First-principles data

| Compound | Space group | System | Functional | Remark | Result |
|---|---|---|---|---|---|
| Ta2WVS8 | Imm2, no. 44 | neutral S vacancy defect (site 2 of 4), 24-atom cell, chemical potentials of the pure elements | LDA | doubtful: it includes the strain energy of another functional's geometry | defect formation energy 3.58 eV |
| WPt2Ni2 | C2/m | (110) surface, 9.5 Å film | HSEsol | - | computed band gap 0.00 eV |
| Y8GeP3Te4 | R-3m | neutral Y vacancy (next to 1 Ge, 2 P and 3 Te), 32-atom cell | LDA | - | density of states within about 0.4 eV of the Fermi level 0.285 states/eV per atom |
| Au9Cu | P2/m, no. 10 | - | r2SCAN+SOC | - | density of states within about 0.4 eV of the Fermi level 0.274 states/eV per atom |
| Ti6Ru7Al16 | Fm-3m, no. 225 | neutral Ti vacancy defect, 29-atom cell, chemical potentials of the pure elements | MACE-MPA-0 (machine-learned potential) | - | defect formation energy 1.68 eV |
| Cu3AsS4 | I-42m, no. 121 | In substituting for As, 1 out of 4 | rev-vdW-DF2 | - | density of states within about 0.4 eV of the Fermi level 0.403 states/eV per atom |
| Hf2Ta3Sb4 | Cm, no. 8 | - | r²SCAN | - | volume 22.2 Å³ per atom |
| Fr2LaAgBr6 | Fm-3m, no. 225 | Se substituting for Br, 1 out of 18 | PBEsol | - | net spin moment of the cell 1 μB; largest spin moment on one atom 0.292 μB |
| ordered Hf0.5Zr0.5NbSn | I4mm, no. 107 | - | r²SCAN | - | density of states within about 0.4 eV of the Fermi level 0.547 states/eV per atom |
| matlockite-type BaFI | - | (100) slab, 11.5-Å-thick slab | PBEsol | - | mean distance to the nearest neighbour 2.886 Å; distance between the film's outermost nuclei 9.656 Å; shortest distance between two atoms 2.532 Å |
| InAl2As3 | Cc, no. 9 | (010) slab, 18.5-Å-thick slab | SOGGA | - | electron affinity 4.13 eV |
| Ti5Ru6As | Immm | - | PBEsol | without LO-TO splitting | top optical phonon 340 cm⁻¹ |
| Ba5P4 | Cmce | (001) surface, 12.5 Å film | PBEsol | - | surface energy 0.44 J/m² |
| Y5W2S12 | C2/m, no. 12 | - | PET-OMat-S (machine-learned potential) | - | bulk modulus 77 GPa |
| BaSrMg5Ag5 | Pmmm | - | PBEsol | - | density of states within about 0.4 eV of the Fermi level 0.513 states/eV per atom; energy of mixing from Sr2Mg5Ag5 and Ba2Mg5Ag5 in the Pmmm structure 0.883 meV/atom |
| RbVBr3 | - | slab cut parallel to the (10-10) plane, ≈13 Å thick, Rb → Cs substitution at the outermost Rb sites | BEEF-vdW | - | net moment 0.60 μB per atom |